Computed values

r²SCAN+D3(BJ) gives ordered Cs0.25K0.75H in I4/mmm (under 4.5 GPa) an ε∞ (isotropic average) of 2.930, a static refractive index n(0) averaged over directions of 1.712 and a birefringence (ne − no) of -0.011.
GAM predicts that Be4 Cs1 P3 in P4/mmm (uniaxial strain ∥ [100]: +1%) has a calculated minimum direct energy gap of 0.542 eV.